Computed values

| formula | symmetry | system | method | remark | result |
|---|---|---|---|---|---|
| alpha-quartz silicon(IV) oxide | P3221 | (F_O–Al_Si) defect complex, charge-state-specific ground-state geometry | hybrid DFT (HSE06) | not checked against measurements | (1+/0) CTL above the VBM 0.11 eV; pressure coefficient of ε(+1/0) − EV -2 meV/GPa; pressure coefficient of the (+1/0) transition level relative to the conduction band, as depth below the CBM 107 meV/GPa |
| orthorhombic silicon carbodiimide nitride | Aea2 | Mo_i | DD-RSH-CAM | a lower state may be missing; less sure for a partly filled d or f shell; the carriers may be the host's own; a charge may not be stable; this method missed its lab check | (1-/2-) CTL above the VBM 5.83 eV; (1-/2-) CTL below the CBM 1.63 eV; (2-/4-) CTL above the VBM 6.47 eV; (2-/4-) CTL below the CBM 0.99 eV |
| gallium mononitride | - | (Ge_Ga–Cd_Ga) defect complex, charge-state-specific ground-state geometry | DD-r²SCAN | not checked against measurements | (1+/0) CTL above the VBM 0.38 eV; pressure coefficient of ε(+1/0) − EV -4 meV/GPa; pressure coefficient of the (+1/0) transition level relative to the conduction band, as depth below the CBM 41 meV/GPa |
| ZrSiO4 | I41/amd | F on O's site next to Y on Zr's site, in its lowest form at each charge | HSEsol | one charge would lose its carrier to a band; not checked against measurements | (1+/0) CTL above the VBM -0.02 eV; pressure coefficient of ε(+1/0) − EV -6 meV/GPa; pressure coefficient of the (+1/0) transition level relative to the conduction band, as depth below the CBM 31 meV/GPa |
| cubic yttrium(III) oxide | Ia-3 | O_i, M_tot = 0 μ_B at q = +2, M_tot = 1 μ_B at q = +1 | DD-r²SCAN | the host itself traps this carrier about as well | (2+/1+) CTL above the VBM 0.99 eV; (2+/1+) CTL below the CBM 5.83 eV |
| cubic Ga7AlAs8 | F-43m | C_Al, alloy with ordered site occupancies | r²SCAN with HSE06 band edges | spin-orbit coupling matters here, and is left out; a charge may not be stable; this method missed its lab check | (1+/0) CTL above the VBM 1.00 eV; (1+/0) CTL below the CBM 0.48 eV; (0/1-) CTL above the VBM 1.24 eV; (0/1-) CTL below the CBM 0.25 eV |
| monoclinic HfO2 | P21/c | Y on Hf's site next to interstitial H, net spin 1 μB at charge -1 and 0 μB at charge -2, in a metastable form at charge -2 | hybrid DFT (HSE06) | one charge is never the lowest (negative U); the pair isn't bound at some charges; one charge would lose its carrier to a band | (1-/2-) CTL above the VBM 5.76 eV; (1-/2-) CTL below the CBM -0.04 eV |
| O interstitial in amorphous In-Ga-O (In:Ga = 1:1) | - | where the defect of charge 0 is a peroxide species, first O coordinated to Ga at 1.90 Å and In at 2.18 and 2.53 Å, second to In at 2.13 and 2.43 Å | DFT (r2SCAN) | a learned potential made the glass; not checked against measurements, and a related check on crystals missed; one site in one model | (0/2-) CTL above the VBM 0.42 eV |
| 4H-carborundum | - | (Ti_Si–Ge_Si) defect complex, hk configuration on Si sites, total magnetic moment 0 μ_B for q = 0 and 1 μ_B for q = -1 | HISS | the pair isn't bound at some charges; this method missed its lab check | (0/1-) CTL above the VBM 3.07 eV; (0/1-) CTL below the CBM 0.61 eV |
| HfZrO4 | Pc | vacancy of O next to a vacancy of Zr, on the O site with 1 Hf + 2 Zr neighbours at a mean 2.11 Å, net spin 1 μB at charge -1 and 0 μB at charge -2 | DFT (r2SCAN) | one charge is never the lowest (negative U); this method missed its lab check | (1-/2-) CTL above the VBM 0.67 eV; (1-/2-) CTL below the CBM 3.79 eV |
| rutile germanium oxide | - | (Al_Ge–Al_Ge) defect complex, charge-state-specific ground-state geometry | HSEsol | the pair may not be bound; not checked against measurements | (1-/2-) CTL above the VBM 0.79 eV; pressure coefficient of ε(-1/-2) − EV 4 meV/GPa; pressure coefficient of the (-1/-2) transition level relative to the conduction band, as depth below the CBM 48 meV/GPa |
| an adatom of N on free-standing monolayer ZrNCl (β) | - | - | r²SCAN+rVV10 | the same atoms are lower as another defect; such values missed their lab check | (1+/0) CTL above the VBM -0.17 eV; (1+/0) CTL below the CBM 2.36 eV; defect level ε(+1/0) with respect to the vacuum level -7.12 eV |